Computed values

Calculations on Zr4NiGa(100) (I422) (t_film = 13.3 Å) with r²SCAN yield a work function φ of 3.05 eV.
Calculations on Si_Sb (site 2 of 3) in Ga6P2AsSb3 (P3m1) (substitution level 1/9) with PBEsol yield a calculated occupied-unoccupied gap of 0.000 eV.
With r²SCAN, we obtain for neutral V_Zr (site 2 of 3) in YZr5N6 (C2/m) (supercell size: 36 atoms, reference: pure elements) a ΔE_f of 2.78 eV.
With SevenNet-0 (machine-learned potential), we obtain for neutral Ti_Co in Ti2CoAl (I4/mmm) (supercell size: 32 atoms, reference: pure elements) a ΔE_f of 1.73 eV.
Calculations on Sn_Bi in Au7Bi (Fm-3m) (substitution level 1/4) with r2SCAN+D3(BJ)-ATM+SOC (remark: doubtful) yield an energy of substitution of -1.03 eV.
Calculations on Al_Si in Cd4SiSe6 (Cc) (substitution level 1/4) with LDA (remark: doubtful: it includes the strain energy of another functional's geometry) yield an energy of substitution of 0.20 eV.
With PET-MAD-S 1.6 (machine-learned potential), we obtain for the (10-10) surface of β-SrCN2 (R-3m) (4.6 Å film) a surface energy γ of 1.04 J/m2.
Calculations on Re_Si in Mg2SiO4 (Cmc21) (substitution level 1/6) with MACE-MPA-0 (machine-learned potential) yield an energy of substitution of 4.63 eV.
With PBEsol+SOC, we obtain for Te_Se (site 1 of 2) in a sheet of Ge4SSe3 (Te doping level: 16.7%) a VBM depth below vacuum of 4.24 eV.
With WC, we obtain for Cs4RuO4(100) (I4/m) (t_film = 17.0 Å) (remark: not the ground state) a VBM depth below vacuum of 0.75 eV.
With r²SCAN, we obtain for CoPt3Cu3Ni (C2) an average distance between Cu and its 12 nearest neighbours of 2.647 Å.
With r2SCAN+D3(BJ), we obtain for P_O in RaPdO2 (Cmcm) (substitution level 1/16) a calculated occupied-unoccupied gap of 0.211 eV.
Calculations on NaTl2CrCl6(11-20) (P-3m1) (t_film = 13.8 Å) with r2SCAN+rVV10 yield a calculated energy band gap of 2.53 eV.
With PET-OMAD-S (machine-learned potential), we obtain for the (11-20) surface of Mg2PtAl (P63/mmc) (10.9 Å film) a surface energy γ of 1.24 J/m2.
Calculations on NaTaN2 (I-42d) with PBEsol yield an electron band mass of 0.72 mₑ.
Calculations on the (010) surface of InGa2As2Sb (Cm) (4.2 Å film) with r²SCAN yield an electron affinity χ of 3.62 eV.
Calculations on Mg3Ga(11-20) (P-6m2) (t_film = 6.4 Å) with LDA (remark: doubtful: it includes the strain energy of another functional's geometry) yield a surface energy γ of 0.77 J/m2.
Calculations on HgZn2SSe2 (Imm2) with HSE06 yield a calculated maximum bandgap in the neighbourhood of the Fermi energy of 1.382 eV and a calculated occupied-unoccupied gap of 1.382 eV.
With PBEsol, we obtain for Mn substituting for Mg (4-fold site) in Mg2Mo3O8 (P63mc) (1 in 4) (remark: doubtful: this method may have relaxed the cell to another structure than the given one) a degree of spin polarisation around E_F of 19.49 % and a largest atomic spin magnetic moment of 3.867 Bohr magnetons.
With TM, we obtain for La2Pd2Sn (P4/mbm) (remark: doubtful: it includes the strain energy of another functional's geometry) a formation energy from the elements of -0.87 eV/atom.
Calculations on cubic Rb2PdI6(111) (t_film = 19.1 Å) with BLYP yield a surface energy γ of 0.02 J/m2.
Calculations on ZrCuAl(10-10) (P-62m) (t_film = 17.0 Å) with EAM (force field) yield a surface energy γ of 1.90 J/m2.
With BEEF-vdW, we obtain for Ca3Mn6S2I16 (C2/m) (small pair separation) (remark: doubtful: it includes the strain energy of another functional's geometry) a pair binding energy (negative = bound) of -0.684 eV.
With HSE06, we obtain for a neutral Ti-on-Al antisite (site 1 of 3) in Y2TiPt3Al4 (P-4m2) (30-atom cell) an electronic density of states near the Fermi level (within about 0.4 eV) of 0.564 states/eV per atom.
With HSE06, we obtain for Hg substituting for Zn in Zn2Sn2As3Sb (C2) (1 in 8) (remark: doubtful: it includes the strain energy of another functional's geometry) an energy of substitution of 0.77 eV.
Calculations on Ti3Ru(110) (P4/mmm) (t_film = 4.3 Å) with HSE06 yield a work function φ of 4.09 eV.
Calculations on Co17Sb (P-6m2) (far pair) with PET-OMat-S (machine-learned potential) yield a pair binding energy (negative = bound) of -0.016 eV.
Calculations on BaAl2S4 (P4/nbm) with r²SCAN (remark: doubtful) yield a hole conductivity effective mass (directional harmonic mean) of 0.911 mₑ.
With PBEsol, we obtain for Sc2Rh3Ga(10-10) (P-3m1) (t_film = 7.6 Å) a work function φ of 3.88 eV.
Calculations on the (10-11) surface of AlB2 (P6/mmm) (14.2 Å film) with HISS (remark: doubtful: it includes the strain energy of another functional's geometry) yield a surface energy γ of 1.65 J/m2.
With HSEsol, we obtain for Pt2Zn3Sn2 (P63/mmc) an electronic density of states near the Fermi level (within about 0.4 eV) of 0.226 states/eV per atom.
Calculations on Al_In in SrPt4In (F-43m) (substitution level 1/4) with LDA yield an electronic density of states near the Fermi level (within about 0.4 eV) of 0.427 states/eV per atom.